europium technetium hydride EuTcH₈ [C2/m] by r2SCAN meta-GGA -> density 5.09 g/cm³, energy above competing phases -4 meV/atom, cohesive energy 3.00 eV/atom
ScMoF6 [Fm-3m] by r2SCAN meta-GGA -> net moment 0.00 μB per atom
titanium oxide Ti₃O [P3̄1c] by r2SCAN meta-GGA -> net moment 0.00 μB per atom
SrScCl5 [P212121] by r2SCAN meta-GGA -> volume 26.8 Å³ per atom